* a-InGaZnO₄ (cooling rate 270 K/ps), O atom (bonded to 2 In and 1 Zn; 3.49 Å from the defect) at an O vacancy holding one H (charge -1; as H on metal; the missing O was bonded to 1 In and 3 Zn; nearest metals In at 1.6 Å, In at 1.8 Å, Zn at 2.0 Å, Zn at 3.6 Å and In at 3.9 Å): LAK on r2SCAN geometries (remark: such values missed their lab check; a learned potential made the glass; metals trap two of the electrons, and in HSE06 such forms are almost never as stable as charge +1; includes a lasting rearrangement of the glass) ¹⁷O quadrupole coupling constant (C_Q) 4.85 MHz